First-principles data

Compound; Symmetry; Functional; Cell parameter a [Å]; Unit cell dimension c [Å]; Crystallographic density Dx [g/cm3]; ⟨dNN⟩ [Å]; Minimum first-shell coordination distance d_min of Se [Å]; Maximum distance from Se to its first-shell neighbors [Å]; experimental value
chalcopyrite copper gallium diselenide; No. 122; PBEsol; 5.590; 11.12; 5.568; 2.402; 2.388; 2.444; a = 5.604, c = 11.089 Å (chalcopyrite), density 5.56 g/cm³ (chalcopyrite)